Computed values

Q: What does r2SCAN give for an O atom (bonded to 1 In, 1 Ga and 2 Zn; to 1 In, 1 Ga and 1 Zn without the defect; 3.71 Å from the defect) at an O vacancy holding one H (charge +1; as H on metal; the missing O was bonded to 1 Ga and 2 Zn; nearest metals Zn at 1.8 Å, Zn at 2.6 Å, Ga at 3.5 Å, Zn at 3.6 Å and Zn at 3.6 Å) in amorphous InGaZnO4 (remark: not checked against measurements; a learned potential made the glass; includes a lasting rearrangement of the glass; without the cell's charged background, about 0.2 eV higher per unit of positive charge; with the core hole its sign may differ)?
A: The O 1s binding energy shift in the initial-state approximation, relative to the O mean in the pristine film is -0.21 eV and the initial-state contribution to the O 1s binding energy shift, referenced to the same atom with no defect present is 0.58 eV.